First-principles data

According to DFT-PBEsol, PbZnO2 (space group #129) (+1% isotropic strain within the (001) plane) has a strain energy Es of 2.079 meV/atom and an average in-plane stress (σxx + σyy)/2 (tensile > 0) of 2.007 GPa. According to DFT (LDA), rock-salt YN (space group Fm-3m) (-4.5% uniaxial strain along [110]) has a strain energy Es of 30.19 meV/atom and a uniaxial stress (+ tensile, − compressive) of -15.55 GPa. According to PET-OMat-S (machine-learned potential), TiV2 (space group #227) ([111] axis strained uniaxially by -1.5%) has a strain energy Es of -0.078 meV/atom and a uniaxial stress (+ tensile, − compressive) of 0.001 GPa. At the WC level, tetragonal WO3 (space group #129) (+0.8% isotropic strain within the (001) plane) shows a strain energy Es of 2.726 meV/atom and an average in-plane stress (σxx + σyy)/2 (tensile > 0) of 3.733 GPa. According to PET-MAD-S 1.6 (machine-learned potential), BaCu (space group P63/mmc) (+1.2% biaxial strain in the (11-20) plane) has a strain energy Es of 1.101 meV/atom and an average in-plane stress (σxx + σyy)/2 (tensile > 0) of 0.433 GPa. According to PET-OMat-S (machine-learned potential), Cu2Cd3P10 (space group #160) (uniaxial ε_[1-100] = +1%, ε⊥ = 0) has a strain energy Es of 0.882 meV/atom and a uniaxial stress (+ tensile, − compressive) of 1.394 GPa. According to MACE-MPA-0 (machine-learned potential), BiIn3O6 (space group #146) (-1.2% isotropic strain within the (11-20) plane) has a strain energy Es of 2.333 meV/atom and an average in-plane stress (σxx + σyy)/2 (tensile > 0) of -2.231 GPa. At the SevenNet-l3i5 (machine-learned potential) level, Mn3IrN (space group P-4m2) (-2.4% uniaxial strain along [100]) (remark: doubtful) shows a strain energy Es of 3.471 meV/atom and a uniaxial stress (+ tensile, − compressive) of -4.258 GPa.